Calculated properties

optB88-vdW run on monoclinic HfW2N3 (P2/m), at p = 10 GPa finished: electronic density of states near the Fermi level (within about 0.4 eV) = 0.526 states/eV per atom
DFT-PBE run on monoclinic LiFeS2 (C2/m) (remark: doubtful) finished: electronic density of states near the Fermi level (within about 0.4 eV) = 0.711 states/eV per atom
DFT-PBE run on hexagonal Fe2W (P6_3/mmc) (remark: doubtful) finished: electronic density of states near the Fermi level (within about 0.4 eV) = 1.146 states/eV per atom, spin polarization P close to the Fermi level = 7.53 %, maximum local spin moment = 1.180 μ_B
DFT (r2SCAN) run on hexagonal Mg2CeCu9 (P6_3/mmc), (11-20) biaxial strain, ε = -2% finished: electronic density of states near the Fermi level (within about 0.4 eV) = 0.743 states/eV per atom